DFT results

crystal & space group & system & theory & remark & optical ionization energy (vertical) for electron detrapping from charge -1 [eV] & vertical optical emission energy, defect to valence band, charge -1 before capture [eV] \\
\hline
alpha-Al2O3 & R-3c & interstitial W atom (W_i), net magnetization 0 μB (q = 0), 1 μB (q = -1) & HISS & a lower electronic state was found; one charge is never the lowest (negative U); such values missed their lab check & 4.50 & 4.95 \\